Within DFT (r2SCAN), silicon incorporated on the tin sublattice in SnGe9 in I-4m2 (1 in 5) is found to have a N(E) within ~0.4 eV of E_F of 0.024 states/eV per atom.

DyAl3C3 in P63/mmc was studied in DFT-PBEsol, where its N(E) within ~0.4 eV of E_F equals 0.650 states/eV per atom, its spin polarization around the Fermi energy equals -91.36 % and its maximum local spin moment equals 4.835 μB.

Bismuth incorporated on the aluminum sublattice (site 1 of 2) in D022 VAl3 in I4/mmm (1 in 27) was studied in r²SCAN+SOC (remark: doubtful: the average over energy may be far from the value at the Fermi level itself, and can even change the other way), where its N(E) within ~0.4 eV of E_F equals 0.334 states/eV per atom.

Ti5InBi2 in C2/c was studied in HSE12s, where its N(E) within ~0.4 eV of E_F equals 0.613 states/eV per atom.

Within hybrid DFT (HSE06), In substituting for Sn in ScFe2SnO6 in R3 (1 in 4) is found to have a N(E) within ~0.4 eV of E_F of 0.029 states/eV per atom, a spin polarization around the Fermi energy of 68.89 % and a maximum local spin moment of 4.126 μB.

Within hybrid DFT (HSE06), HfNi4Au in F-43m is found to have a N(E) within ~0.4 eV of E_F of 0.432 states/eV per atom.

The neutral iron vacancy in FePd7 in Fm-3m (32-atom cell) was studied in DFT (r2SCAN), where its N(E) within ~0.4 eV of E_F equals 1.021 states/eV per atom, its spin polarization around the Fermi energy equals -44.77 %, its net μ_spin per cell equals 21.88 μB and its maximum local spin moment equals 3.670 μB.

Within DFT (r2SCAN), MgLa2Ir4Si3 in C222 is found to have a N(E) within ~0.4 eV of E_F of 0.504 states/eV per atom.

Within r²SCAN+SOC, Ti5TaSb2 in P-4m2 is found to have a N(E) within ~0.4 eV of E_F of 1.295 states/eV per atom.

Sc5Si3 in P63/mcm was studied in DFT (r2SCAN), where its N(E) within ~0.4 eV of E_F equals 0.602 states/eV per atom.

Chromium incorporated on the aluminum sublattice in B2 RuAl (1 in 16) was studied in r²SCAN+SOC, where its N(E) within ~0.4 eV of E_F equals 0.696 states/eV per atom.

Within DFT (r2SCAN), neutral antisite platinum on the iron sublattice in TaFePt2 in I4/mmm (36-atom cell) is found to have a N(E) within ~0.4 eV of E_F of 0.484 states/eV per atom, a spin polarization around the Fermi energy of -46.63 %, a net μ_spin per cell of 20.79 μB and a maximum local spin moment of 2.891 μB.

Within hybrid DFT (HSE06), tantalum incorporated on the niobium sublattice (next to 13 Nb and 1 Pd) in Nb2Pd in P4/nmm (1 in 16) is found to have a N(E) within ~0.4 eV of E_F of 0.634 states/eV per atom.

Within r²SCAN+rVV10, a neutral Fe-on-Al antisite (next to 10 Fe) in Fe10GaAl5 in C2 (32-atom cell) (remark: doubtful: the cells may differ in a second way, such as a distortion that only some of them made, so their differences needn't come from the stated change) is found to have a N(E) within ~0.4 eV of E_F of 0.515 states/eV per atom, a spin polarization around the Fermi energy of -44.98 %, a net μ_spin per cell of 51.53 μB and a maximum local spin moment of 2.909 μB.

Within DFT-PBEsol, Cu2MnGaSe4 in I-42m is found to have a N(E) within ~0.4 eV of E_F of 0.338 states/eV per atom, a spin polarization around the Fermi energy of 69.74 % and a maximum local spin moment of 3.834 μB.

Within optB86b-vdW, a neutral copper interstitial in Cu4TlS3 in P4/mmm (32-atom cell) is found to have a N(E) within ~0.4 eV of E_F of 0.425 states/eV per atom.

Antimony incorporated on the germanium sublattice in Cu2GeS2Se in Imm2 (1 in 5) was studied in r²SCAN+D3(BJ)-ATM, where its N(E) within ~0.4 eV of E_F equals 0.231 states/eV per atom.

AuSnSb2 in I-42d was studied in r²SCAN+SOC, where its N(E) within ~0.4 eV of E_F equals 0.430 states/eV per atom.

YMnCrSi2 in I-4m2 was studied in hybrid DFT (HSE06), where its N(E) within ~0.4 eV of E_F equals 0.264 states/eV per atom, its spin polarization around the Fermi energy equals 24.56 % and its maximum local spin moment equals 4.026 μB.

Within DFT (LDA), Nb6FeSn2 in P31m is found to have a N(E) within ~0.4 eV of E_F of 0.811 states/eV per atom.

The neutral lead vacancy (6-fold site) in Pb2AsI in R3m (28-atom cell) was studied in DFT (r2SCAN), where its N(E) within ~0.4 eV of E_F equals 0.284 states/eV per atom.

Within DFT (LDA), the neutral hafnium vacancy (site 4 of 4) in Hf7ZrN8 in P-1 (32-atom cell) is found to have a N(E) within ~0.4 eV of E_F of 0.247 states/eV per atom.

Zinc incorporated on the niobium sublattice in 1T-NbSe2 in P-3m1 (1 in 9) was studied in DFT (r2SCAN), where its N(E) within ~0.4 eV of E_F equals 0.451 states/eV per atom.

Within DFT-PBEsol, a neutral Sn vacancy in In6GaSn2 in C2/m (27-atom cell) is found to have a N(E) within ~0.4 eV of E_F of 0.488 states/eV per atom.